Relaxed structures from a DFT study of Cu on Zn's site at the threading edge (a-type) dislocation in ZnO (P63mc)

They can include metastable forms and reference structures, such as a clean host or a free molecule. Learned potentials proposed many of the starting structures, and made any amorphous part.

The defect in the dipole's cell (CuO340Zn339, charge -1, net moment 0.2 μB), relaxed in r2SCAN:
680
Lattice="27.3351 0 0 1.646 28.0585 -0.0001 0 0 10.4225" pbc="T T T"
Zn 19.78 11.302 0.003
Zn 7.677 12.104 -0.001
Zn 21.335 14.104 0.004
Zn 18.291 14.272 0
Zn 9.235 14.915 0
Zn 19.845 17.029 0.017
Zn 10.8 17.719 0.001
Zn 7.663 17.764 0
Zn 18.597 20.215 0.005
Zn 12.447 20.496 -0.001
Zn 9.256 20.557 -0.001
Zn 21.368 19.683 0.173
O 6.21 9.245 1.939
O 9.151 9.251 1.94
O 4.588 11.979 1.946
O 24.381 14.212 1.945
O 27.376 14.49 1.945
O 22.833 16.992 1.917
O 25.787 17.301 1.924
O 1.451 17.554 1.948
O 24.088 20.132 1.903
O 27.073 20.336 1.927
O 19.621 0.182 1.981
O 23 0.194 1.978
O 16.238 0.271 1.981
O 26.426 0.311 1.977
O 2.546 0.492 1.979
O 12.81 0.459 1.983
O 5.984 0.649 1.986
O 9.383 0.638 1.988
O 17.946 2.933 1.979
O 21.313 2.893 1.978
O 24.693 2.934 1.976
O 0.78 3.06 1.977
O 14.559 3.053 1.98
O 4.235 3.265 1.984
O 11.127 3.261 1.986
O 7.684 3.455 2
O 19.656 5.646 1.976
O 22.986 5.638 1.974
O 16.323 5.728 1.976
O 26.335 5.708 1.972
O 2.393 5.866 1.972
O 12.956 5.884 1.976
O 5.852 6.167 1.987
O 9.509 6.173 1.989
O 21.328 8.442 1.969
O 18.15 8.508 1.97
O 24.514 8.48 1.966
O 27.66 8.622 1.962
O 15.022 8.662 1.967
O 3.371 8.853 1.954
O 11.987 8.873 1.957
O 19.783 11.318 1.967
O 22.884 11.293 1.961
O 25.962 11.424 1.957
O 16.722 11.484 1.966
O 1.64 11.671 1.953
O 13.712 11.708 1.961
O 10.766 11.993 1.95
O 7.677 12.121 1.953
O 21.334 14.13 1.958
O 18.306 14.299 1.963
O 15.31 14.547 1.962
O 3.03 14.756 1.951
O 12.317 14.781 1.96
O 6.107 14.917 1.958
O 9.24 14.923 1.961
O 19.866 17.1 1.969
O 16.901 17.38 1.96
O 13.886 17.587 1.964
O 4.528 17.709 1.958
O 10.805 17.722 1.965
O 7.666 17.765 1.964
O 21.393 20.029 2.01
O 18.602 20.208 1.964
O 15.572 20.379 1.962
O 2.855 20.466 1.952
O 6.046 20.542 1.963
O 12.446 20.492 1.966
O 9.257 20.551 1.967
O 21.241 22.752 1.982
O 24.745 22.855 1.966
O 17.754 22.95 1.978
O 14.338 23.146 1.976
O 28.211 23.069 1.964
O 4.275 23.214 1.969
O 7.633 23.277 1.973
O 10.979 23.254 1.975
O 19.573 25.545 1.982
O 22.953 25.506 1.979
O 26.379 25.621 1.975
O 16.138 25.732 1.98
O 2.502 25.806 1.973
O 12.715 25.914 1.981
O 5.93 25.951 1.977
O 9.324 25.988 1.981
Zn 25.652 19.156 2.546
Zn 22.998 21.759 2.512
Zn 19.462 21.931 2.549
Zn 26.515 22.137 2.548
Zn 19.62 2.059 2.597
Zn 23.012 2.072 2.595
Zn 16.226 2.153 2.597
Zn 26.432 2.191 2.595
Zn 12.798 2.346 2.597
Zn 2.551 2.377 2.596
Zn 5.998 2.544 2.599
Zn 9.366 2.534 2.599
Zn 17.971 4.804 2.6
Zn 21.319 4.764 2.6
Zn 24.675 4.806 2.598
Zn 0.729 4.933 2.595
Zn 14.606 4.927 2.598
Zn 4.175 5.138 2.599
Zn 11.181 5.136 2.6
Zn 7.682 5.361 2.603
Zn 19.721 7.509 2.607
Zn 22.932 7.502 2.605
Zn 16.538 7.583 2.606
Zn 26.131 7.565 2.601
Zn 1.931 7.689 2.598
Zn 13.426 7.707 2.601
Zn 4.95 7.88 2.596
Zn 10.414 7.888 2.598
Zn 21.327 10.297 2.608
Zn 24.466 10.335 2.603
Zn 18.199 10.362 2.609
Zn 15.136 10.516 2.604
Zn 27.555 10.476 2.597
Zn 3.231 10.704 2.589
Zn 12.128 10.724 2.593
Zn 6.171 11.074 2.607
Zn 9.187 11.079 2.608
Zn 22.888 13.138 2.602
Zn 19.767 13.164 2.608
Zn 16.719 13.337 2.602
Zn 25.974 13.275 2.59
Zn 1.632 13.528 2.586
Zn 13.725 13.565 2.596
Zn 4.619 13.821 2.599
Zn 10.732 13.834 2.604
Zn 7.674 13.957 2.61
Zn 21.328 15.964 2.598
Zn 18.28 16.144 2.604
Zn 24.416 16.057 2.566
Zn 27.375 16.349 2.578
Zn 15.316 16.405 2.598
Zn 3.039 16.609 2.593
Zn 12.3 16.632 2.603
Zn 6.112 16.767 2.604
Zn 9.222 16.773 2.607
Zn 22.809 18.805 2.568
Zn 19.92 18.927 2.64
Zn 17.024 19.238 2.597
Zn 1.329 19.413 2.582
Zn 13.976 19.446 2.599
Zn 4.466 19.569 2.593
Zn 7.652 19.624 2.599
Zn 10.837 19.581 2.601
Zn 16.007 22.21 2.574
Zn 2.602 22.32 2.574
Zn 5.965 22.407 2.589
Zn 9.3 22.417 2.594
Zn 12.636 22.351 2.589
Zn 21.259 24.63 2.58
Zn 24.689 24.718 2.578
Zn 17.814 24.822 2.586
Zn 28.148 24.938 2.583
Zn 14.385 25.021 2.592
Zn 4.247 25.088 2.589
Zn 11.002 25.128 2.596
Zn 7.634 25.15 2.595
Zn 19.557 27.431 2.593
Zn 22.959 27.388 2.591
Zn 26.384 27.502 2.59
Zn 16.128 27.617 2.594
Zn 2.505 27.686 2.591
Zn 5.944 27.835 2.595
Zn 12.704 27.8 2.596
Zn 9.327 27.87 2.599
Zn 7.682 8.383 2.779
O 24.435 16.032 4.523
O 27.385 16.335 4.546
O 22.804 18.769 4.509
O 25.648 19.144 4.513
O 19.62 2.077 4.586
O 23.011 2.092 4.584
O 16.226 2.171 4.586
O 26.432 2.217 4.582
O 2.551 2.4 4.586
O 12.797 2.365 4.589
O 5.994 2.547 4.593
O 9.369 2.536 4.595
O 17.973 4.819 4.582
O 21.319 4.779 4.581
O 24.673 4.824 4.579
O 14.609 4.942 4.582
O 0.726 4.953 4.579
O 4.178 5.157 4.587
O 11.178 5.153 4.59
O 7.681 5.324 4.606
O 19.722 7.514 4.574
O 22.931 7.509 4.572
O 16.543 7.586 4.572
O 26.127 7.57 4.567
O 1.927 7.692 4.56
O 13.433 7.706 4.565
O 4.939 7.881 4.553
O 10.43 7.886 4.555
O 7.686 8.065 4.613
O 21.326 10.295 4.571
O 24.469 10.331 4.566
O 18.195 10.357 4.573
O 15.13 10.507 4.57
O 27.563 10.468 4.561
O 3.24 10.702 4.556
O 12.122 10.722 4.561
O 6.194 11.022 4.555
O 9.168 11.028 4.556
O 22.892 13.129 4.562
O 19.762 13.153 4.569
O 16.707 13.323 4.568
O 25.988 13.26 4.553
O 1.648 13.517 4.555
O 13.713 13.555 4.566
O 4.638 13.797 4.559
O 10.717 13.812 4.564
O 7.676 13.932 4.564
O 21.325 15.944 4.552
O 18.271 16.121 4.566
O 15.314 16.395 4.569
O 3.051 16.593 4.559
O 12.293 16.617 4.57
O 6.117 16.753 4.567
O 9.219 16.759 4.57
O 19.917 18.883 4.587
O 17.041 19.23 4.57
O 1.33 19.399 4.556
O 13.981 19.433 4.574
O 4.467 19.56 4.567
O 7.654 19.619 4.573
O 10.839 19.573 4.575
O 23.061 21.832 4.566
O 19.42 21.953 4.586
O 26.54 22.144 4.563
O 15.99 22.212 4.58
O 2.612 22.326 4.57
O 5.968 22.413 4.577
O 9.3 22.421 4.58
O 12.631 22.353 4.581
O 21.255 24.621 4.591
O 24.695 24.748 4.582
O 17.809 24.842 4.586
O 14.383 25.035 4.585
O 28.152 24.96 4.577
O 4.249 25.106 4.58
O 11.001 25.14 4.585
O 7.635 25.164 4.583
O 19.556 27.444 4.589
O 22.957 27.403 4.587
O 26.386 27.528 4.583
O 16.126 27.638 4.587
O 2.506 27.712 4.583
O 12.704 27.814 4.588
O 5.943 27.852 4.586
O 9.327 27.884 4.589
Zn 24.08 20.137 5.135
Zn 19.621 0.193 5.202
Zn 22.999 0.207 5.199
Zn 16.239 0.284 5.2
Zn 26.425 0.332 5.197
Zn 2.546 0.515 5.199
Zn 12.809 0.479 5.2
Zn 9.384 0.648 5.202
Zn 5.983 0.66 5.201
Zn 17.945 2.945 5.201
Zn 21.313 2.905 5.202
Zn 24.693 2.949 5.198
Zn 0.781 3.08 5.195
Zn 14.557 3.068 5.197
Zn 4.239 3.287 5.194
Zn 11.122 3.28 5.195
Zn 7.684 3.438 5.198
Zn 19.655 5.649 5.2
Zn 22.987 5.643 5.198
Zn 16.317 5.729 5.193
Zn 26.341 5.713 5.19
Zn 2.411 5.872 5.174
Zn 12.937 5.886 5.177
Zn 5.897 6.202 5.153
Zn 9.462 6.209 5.154
Zn 21.328 8.437 5.207
Zn 18.151 8.499 5.207
Zn 24.515 8.473 5.203
Zn 15.026 8.649 5.204
Zn 27.659 8.611 5.198
Zn 3.362 8.848 5.195
Zn 11.999 8.866 5.198
Zn 6.226 9.2 5.209
Zn 9.14 9.206 5.209
Zn 19.781 11.306 5.214
Zn 22.889 11.283 5.211
Zn 25.97 11.414 5.201
Zn 16.715 11.47 5.209
Zn 1.644 11.662 5.195
Zn 13.709 11.698 5.202
Zn 4.601 11.958 5.198
Zn 10.754 11.972 5.202
Zn 7.678 12.104 5.211
Zn 21.337 14.113 5.215
Zn 24.399 14.203 5.198
Zn 18.294 14.277 5.213
Zn 15.299 14.538 5.203
Zn 27.387 14.484 5.188
Zn 3.041 14.745 5.197
Zn 12.306 14.767 5.207
Zn 6.11 14.909 5.208
Zn 9.236 14.915 5.211
Zn 19.856 17.038 5.221
Zn 22.865 16.953 5.201
Zn 25.788 17.304 5.173
Zn 16.899 17.379 5.207
Zn 1.453 17.547 5.193
Zn 13.883 17.579 5.21
Zn 4.529 17.707 5.206
Zn 10.802 17.718 5.213
Zn 7.665 17.764 5.211
Zn 18.617 20.216 5.212
Zn 27.052 20.329 5.193
Zn 15.584 20.379 5.208
Zn 2.844 20.471 5.2
Zn 6.042 20.549 5.207
Zn 12.453 20.495 5.211
Zn 9.259 20.557 5.211
Zn 21.256 22.715 5.195
Zn 24.742 22.868 5.2
Zn 17.757 22.966 5.2
Zn 28.202 23.083 5.19
Zn 4.269 23.231 5.199
Zn 14.342 23.161 5.202
Zn 7.632 23.292 5.204
Zn 10.981 23.268 5.205
Zn 19.581 25.546 5.199
Zn 22.949 25.506 5.196
Zn 26.376 25.638 5.196
Zn 2.498 25.828 5.197
Zn 16.14 25.75 5.2
Zn 12.716 25.931 5.202
Zn 5.928 25.969 5.2
Zn 9.324 26.004 5.203
Zn 21.42 19.708 5.427
O 22.874 16.927 7.139
O 25.797 17.297 7.137
O 24.06 20.13 7.074
O 19.621 0.183 7.192
O 23.001 0.195 7.189
O 16.236 0.273 7.192
O 26.426 0.31 7.188
O 2.546 0.491 7.191
O 12.81 0.459 7.194
O 5.984 0.648 7.198
O 9.383 0.638 7.199
O 17.946 2.934 7.19
O 21.313 2.894 7.189
O 24.694 2.934 7.187
O 0.78 3.059 7.188
O 14.558 3.054 7.191
O 4.235 3.264 7.195
O 11.127 3.261 7.197
O 7.684 3.455 7.211
O 19.656 5.646 7.187
O 22.986 5.638 7.185
O 16.323 5.728 7.187
O 26.335 5.707 7.183
O 2.393 5.865 7.184
O 12.955 5.885 7.187
O 5.852 6.166 7.198
O 9.509 6.174 7.2
O 21.328 8.441 7.181
O 18.15 8.508 7.182
O 24.514 8.478 7.177
O 27.662 8.619 7.172
O 15.023 8.663 7.179
O 3.372 8.852 7.165
O 11.987 8.874 7.168
O 6.21 9.245 7.15
O 9.152 9.251 7.151
O 19.783 11.318 7.178
O 22.885 11.29 7.173
O 25.966 11.416 7.167
O 16.724 11.487 7.178
O 1.642 11.67 7.164
O 13.713 11.71 7.172
O 4.589 11.979 7.157
O 10.767 11.994 7.162
O 7.678 12.122 7.165
O 21.335 14.128 7.168
O 24.395 14.197 7.154
O 18.311 14.305 7.175
O 15.312 14.549 7.173
O 27.381 14.489 7.158
O 3.033 14.757 7.162
O 12.319 14.781 7.171
O 6.109 14.918 7.169
O 9.242 14.924 7.172
O 19.89 17.106 7.173
O 16.912 17.383 7.174
O 1.458 17.553 7.157
O 13.893 17.587 7.175
O 4.531 17.71 7.169
O 10.808 17.722 7.176
O 7.669 17.765 7.175
O 18.635 20.201 7.172
O 27.038 20.315 7.154
O 15.587 20.375 7.172
O 2.843 20.462 7.166
O 6.043 20.541 7.175
O 9.259 20.55 7.179
O 12.452 20.491 7.178
O 21.223 22.78 7.189
O 24.738 22.848 7.184
O 17.751 22.949 7.19
O 14.337 23.145 7.187
O 28.206 23.061 7.174
O 4.272 23.212 7.18
O 7.633 23.276 7.185
O 10.978 23.253 7.187
O 22.953 25.511 7.19
O 19.568 25.552 7.193
O 26.377 25.619 7.186
O 16.137 25.732 7.192
O 2.5 25.803 7.185
O 5.929 25.95 7.189
O 12.715 25.914 7.192
O 9.323 25.988 7.192
O 21.429 20.123 7.266
Cu 22.746 18.772 7.665
Zn 22.967 21.727 7.735
Zn 19.62 2.061 7.808
Zn 23.012 2.073 7.807
Zn 16.225 2.155 7.808
Zn 26.432 2.19 7.806
Zn 12.797 2.347 7.808
Zn 2.551 2.376 7.807
Zn 5.998 2.543 7.81
Zn 9.366 2.534 7.81
Zn 17.971 4.805 7.811
Zn 21.319 4.764 7.811
Zn 24.675 4.806 7.809
Zn 0.729 4.932 7.807
Zn 14.606 4.928 7.809
Zn 4.176 5.137 7.81
Zn 11.181 5.136 7.812
Zn 7.682 5.361 7.815
Zn 19.72 7.509 7.818
Zn 22.932 7.502 7.816
Zn 16.538 7.583 7.817
Zn 26.131 7.564 7.812
Zn 1.932 7.688 7.809
Zn 13.426 7.707 7.812
Zn 4.95 7.88 7.808
Zn 10.414 7.888 7.809
Zn 21.327 10.297 7.819
Zn 24.467 10.333 7.814
Zn 18.199 10.363 7.82
Zn 15.137 10.518 7.814
Zn 27.559 10.472 7.809
Zn 3.233 10.703 7.8
Zn 12.13 10.725 7.804
Zn 6.172 11.074 7.818
Zn 9.188 11.079 7.819
Zn 22.892 13.138 7.808
Zn 19.769 13.164 7.819
Zn 16.724 13.342 7.813
Zn 25.985 13.265 7.802
Zn 1.638 13.527 7.797
Zn 13.727 13.567 7.807
Zn 4.621 13.82 7.81
Zn 10.734 13.835 7.815
Zn 7.676 13.958 7.821
Zn 21.34 15.961 7.821
Zn 24.454 16.036 7.8
Zn 18.3 16.153 7.814
Zn 27.386 16.349 7.789
Zn 15.325 16.408 7.81
Zn 3.044 16.609 7.805
Zn 12.305 16.633 7.814
Zn 6.114 16.767 7.815
Zn 9.225 16.773 7.818
Zn 19.974 18.934 7.844
Zn 25.582 19.145 7.767
Zn 17.049 19.243 7.808
Zn 1.31 19.41 7.791
Zn 13.986 19.446 7.808
Zn 4.459 19.569 7.803
Zn 7.651 19.625 7.81
Zn 10.84 19.581 7.811
Zn 19.461 21.941 7.763
Zn 26.507 22.13 7.758
Zn 16.004 22.21 7.787
Zn 2.599 22.318 7.786
Zn 5.964 22.407 7.8
Zn 9.3 22.416 7.805
Zn 12.635 22.35 7.8
Zn 21.257 24.644 7.796
Zn 24.685 24.712 7.79
Zn 17.813 24.823 7.796
Zn 28.145 24.932 7.793
Zn 14.385 25.02 7.803
Zn 4.246 25.086 7.8
Zn 7.634 25.149 7.806
Zn 11.002 25.127 7.807
Zn 19.555 27.436 7.804
Zn 22.96 27.392 7.803
Zn 26.384 27.499 7.801
Zn 16.127 27.618 7.805
Zn 2.504 27.684 7.802
Zn 5.944 27.834 7.806
Zn 12.703 27.799 7.807
Zn 9.327 27.87 7.811
Zn 7.683 8.383 7.99
O 22.764 18.771 9.707
O 25.626 19.151 9.737
O 19.62 2.077 9.797
O 23.011 2.092 9.795
O 16.226 2.171 9.798
O 26.432 2.217 9.794
O 2.551 2.4 9.797
O 12.797 2.365 9.8
O 5.994 2.547 9.805
O 9.369 2.537 9.806
O 17.973 4.818 9.793
O 21.319 4.779 9.792
O 24.673 4.824 9.79
O 14.609 4.942 9.793
O 0.727 4.953 9.79
O 4.179 5.157 9.798
O 11.177 5.152 9.801
O 7.681 5.324 9.817
O 19.721 7.513 9.785
O 22.931 7.508 9.783
O 16.542 7.585 9.783
O 26.128 7.57 9.778
O 1.927 7.692 9.772
O 13.433 7.706 9.776
O 4.939 7.881 9.764
O 10.429 7.886 9.766
O 7.685 8.065 9.824
O 21.326 10.293 9.783
O 24.47 10.329 9.778
O 18.194 10.355 9.784
O 15.128 10.506 9.78
O 27.563 10.467 9.773
O 3.24 10.702 9.767
O 12.122 10.722 9.772
O 6.194 11.022 9.766
O 9.167 11.028 9.768
O 19.759 13.148 9.78
O 22.891 13.125 9.77
O 16.704 13.32 9.779
O 25.988 13.259 9.765
O 1.647 13.518 9.767
O 13.712 13.555 9.778
O 4.637 13.797 9.77
O 10.716 13.812 9.775
O 7.675 13.932 9.775
O 21.313 15.934 9.773
O 24.43 16.028 9.756
O 18.261 16.114 9.774
O 27.381 16.337 9.758
O 15.308 16.394 9.78
O 3.049 16.593 9.772
O 12.291 16.617 9.781
O 6.116 16.753 9.778
O 9.218 16.759 9.781
O 19.857 18.86 9.777
O 17.021 19.233 9.78
O 1.326 19.397 9.766
O 13.973 19.434 9.783
O 4.465 19.56 9.778
O 7.651 19.619 9.784
O 10.835 19.573 9.785
O 23.067 21.838 9.788
O 19.42 21.947 9.802
O 15.989 22.214 9.793
O 26.543 22.15 9.773
O 2.612 22.326 9.782
O 5.968 22.413 9.788
O 9.3 22.421 9.791
O 12.63 22.354 9.792
O 21.255 24.618 9.808
O 17.809 24.841 9.797
O 24.696 24.751 9.793
O 14.383 25.036 9.796
O 28.153 24.961 9.787
O 4.249 25.106 9.79
O 11.001 25.141 9.796
O 7.635 25.164 9.794
O 19.556 27.443 9.801
O 22.957 27.403 9.799
O 26.387 27.529 9.794
O 16.126 27.637 9.799
O 2.506 27.713 9.793
O 12.704 27.814 9.8
O 5.943 27.852 9.797
O 9.326 27.884 9.8
Zn 19.621 0.193 10.414
Zn 22.999 0.206 10.41
Zn 16.239 0.284 10.411
Zn 26.426 0.333 10.408
Zn 2.547 0.516 10.41
Zn 12.809 0.478 10.411
Zn 9.384 0.648 10.413
Zn 5.983 0.66 10.412
Zn 17.945 2.944 10.413
Zn 21.313 2.904 10.413
Zn 24.693 2.948 10.409
Zn 0.782 3.08 10.406
Zn 14.557 3.067 10.409
Zn 4.24 3.287 10.405
Zn 11.122 3.28 10.406
Zn 7.684 3.438 10.409
Zn 19.655 5.648 10.411
Zn 22.987 5.642 10.41
Zn 16.317 5.729 10.405
Zn 26.341 5.712 10.401
Zn 2.411 5.872 10.385
Zn 12.937 5.886 10.388
Zn 5.897 6.202 10.365
Zn 9.462 6.208 10.365
Zn 21.328 8.435 10.418
Zn 18.151 8.498 10.419
Zn 24.515 8.472 10.415
Zn 15.026 8.648 10.415
Zn 27.659 8.611 10.41
Zn 3.362 8.848 10.406
Zn 11.999 8.865 10.409
Zn 6.226 9.2 10.42
Zn 9.139 9.206 10.421
Zn 22.888 11.28 10.421
Zn 25.971 11.412 10.414
Zn 16.714 11.468 10.42
Zn 1.644 11.663 10.406
Zn 13.708 11.698 10.413
Zn 4.601 11.958 10.409
Zn 10.754 11.972 10.413
Zn 24.396 14.195 10.411
Zn 15.298 14.537 10.413
Zn 27.385 14.486 10.398
Zn 3.041 14.744 10.408
Zn 12.305 14.768 10.417
Zn 6.11 14.909 10.419
Zn 22.851 16.972 10.38
Zn 25.785 17.309 10.381
Zn 16.895 17.38 10.413
Zn 1.451 17.547 10.405
Zn 13.88 17.58 10.42
Zn 4.527 17.707 10.417
Zn 24.031 20.109 10.361
Zn 27.045 20.332 10.387
Zn 15.571 20.383 10.42
Zn 2.84 20.47 10.409
Zn 6.039 20.549 10.417
Zn 21.262 22.706 10.404
Zn 24.745 22.867 10.4
Zn 17.757 22.966 10.412
Zn 28.203 23.085 10.402
Zn 4.269 23.231 10.41
Zn 14.341 23.163 10.415
Zn 7.631 23.292 10.415
Zn 10.98 23.269 10.417
Zn 19.58 25.545 10.41
Zn 22.95 25.505 10.408
Zn 26.377 25.638 10.406
Zn 16.14 25.75 10.411
Zn 2.499 25.828 10.408
Zn 12.716 25.931 10.414
Zn 5.928 25.969 10.412
Zn 9.323 26.004 10.414
